Cu2Zn0.5Mn0.5SiS4 [Pmn21], random solid solution by r2SCAN meta-GGA -> average Zn–S nearest-neighbor distance 2.36 Å, average Mn–S nearest-neighbor distance 2.41 Å
orthorhombic beryllium silicon nitride [Pna21], point defect Be_{i} by r2SCAN with HSE06 band edges (remark: further charges may be stable) -> unpaired electron count at charge +2 0.00, unpaired electron count at charge +1 1, unpaired electron count at charge 0 0.00
Ru2VGa [Fm-3m], (111) surface, ending in Ru over V and, on the other side, ending in Ga over Ru by r2SCAN meta-GGA -> γ_avg 3.25 J m-2, mean direction-averaged surface stress (tensile positive) 3.0 N/m
Ag2BeSnS4(100) surface [I-4], terminated by S over S by r2SCAN meta-GGA -> filled surface-state position with respect to the VB maximum 0.33 eV, direction-averaged surface stress (tensile positive) -0.4 N/m
SnI2 [C2/m], (100) surface, ending in I over Sn, from the bulk band edges by r2SCAN+rVV10 -> electron affinity (EA) 4.10 eV
Y5Pt2Sb(110) surface [I4/mcm], terminated by a half layer of Y2Sb2 over 2 Y by r2SCAN meta-GGA -> direction-averaged surface stress (tensile positive) 1.1 N/m
Mg2TeSe(010) surface [Cm], terminated by Mg2TeSe over Mg2TeSe, from the bulk band edges by r2SCAN+rVV10 -> electron affinity (EA) 3.30 eV
Ba(N3)Cl(011) surface [P21/m], terminated by 3 N over Cl by r2SCAN meta-GGA -> specific surface energy 0.30 J m-2
Nb6Zn7 [R-3m], dilute Hf impurity by r2SCAN meta-GGA (remark: it replaces Nb; with a chemical potential of -0.09 eV for the replaced atom) -> solution enthalpy referenced to the pure solute element -0.36 eV
dolomite-type CaSn(BO3)2, point defect V_{Sn}⁰, μ_Sn at the Sn-rich limit by r2SCAN meta-GGA -> E_f 12.57 eV
CsCl-type YRh(100) surface, terminated by a half layer of Rh over Y by r2SCAN meta-GGA -> direction-averaged surface stress (tensile positive) -1.0 N/m
Dy3CuGeSe7 [P63], point defect V_{Dy} by r2SCAN with HSE06 band edges (remark: further charges may be stable; 4f levels left out) -> (+1/-2) defect level above the top of the valence band 0.41 eV, (+1/-2) defect level below the bottom of the conduction band 1.63 eV, (-2/-3) defect level above the top of the valence band 1.03 eV, (-2/-3) defect level below the bottom of the conduction band 1.01 eV
BaCaCuO3 [C2/m], (001) surface, ending in Ba over O by r2SCAN meta-GGA (remark: The ionisation energy lies outside the usual range, so it may be wrong) -> specific surface energy 0.88 J m-2
La3Cu2Al3 [Cmcm], (100) surface, ending in La3Cu2Al3 over La3Cu2Al3 by r2SCAN meta-GGA -> outward displacement of the outermost Cu atoms relative to the slab centre -0.29 Å
TiSi2O6 [C2/c], point defect V_{Ti} by r2SCAN with HSE06 band edges (remark: further charges may be stable) -> spectral width of the emission at room temperature (h⁺ capture, initial q = -2) 0.85 eV
AlB2-type zirconium diboride [P6/mmm], B_Zr + Zr_B antisite pair, charge: 0 by r2SCAN meta-GGA -> energy cost of swapping two nearby atoms 14.34 eV